Computed values

Cu2MgSiSeS3 (Cm, #8), Mn_Mg center, in the growth that favours it most | r2SCAN with HSE06 band edges | formation energy at the VBM for charge state 0: -0.02 eV
cubic BaF2 (Fm-3m), interstitial Ba, in the growth that favours it most | r2SCAN with HSE06 band edges (remark: further charges may be stable) | formation energy at the VBM for charge state +1: -4.11 eV | formation energy at the VBM for charge state 0: 3.50 eV
LiNbO3-type ZnTiO3, V_Ti center, in the growth that favours it most | r2SCAN with HSE06 band edges | formation energy at the VBM for charge state +4: 2.25 eV
ordered Sn0.5Ge0.5O2 (I41md, #109), Sb_Sn center, in the growth that favours it most | r2SCAN with HSE06 band edges (remark: further charges may be stable) | formation energy at the VBM for charge state 0: 0.32 eV
BaAuSF (Cmme), S on F's site, in the growth that favours it most | r2SCAN with HSE06 band edges | formation energy at the VBM for charge state 0: 2.05 eV | formation energy at the VBM for charge state -1: 2.12 eV
SrNb2O4 (Pbcm, #57), S_O center, site 4d at 0.49 0.65 0.25, in the growth that favours it most | r2SCAN with HSE06 band edges | formation energy at the VBM for charge state 0: 0.64 eV
Al5C3N (P63/mmc), C on N's site, in the growth that favours it most | r2SCAN with HSE06 band edges (remark: further charges may be stable) | formation energy at the VBM for charge state 0: 1.45 eV | formation energy at the VBM for charge state -1: 1.84 eV
columbite MgNb2O6, O_i center, in the growth that favours it most | r2SCAN with HSE06 band edges | formation energy at the VBM for charge state +3: -0.38 eV